DFT results

HSE06 on r2SCAN geometries predicts that an O atom (neighbours Zn at 2.00 Å (which has 4 O), Zn at 2.06 Å (5 O), Zn at 2.12 Å (4 O), In at 2.17 Å (6 O); 3.56 Å from the defect) at an O vacancy holding one H (charge 0; as H on metal; the missing O was bonded to 1 In, 1 Ga and 2 Zn; nearest metals Ga at 1.9 Å, Zn at 2.0 Å, In at 2.2 Å, Zn at 2.7 Å and Ga at 3.5 Å) in low-density non-crystalline InGaZnO4 (mass density 5.53 g/cm³) (remark: not checked against measurements; a learned potential made the glass; it may ionize in a larger cell; this form is never the stable one in HSE06) has an isotropic ¹⁷O hyperfine coupling of -99.0 MHz, a principal ¹⁷O hyperfine value (smallest in size) of -89.0 MHz, a principal ¹⁷O hyperfine value (middle in size) of -90.0 MHz and a principal ¹⁷O hyperfine value (largest in size) of -119 MHz.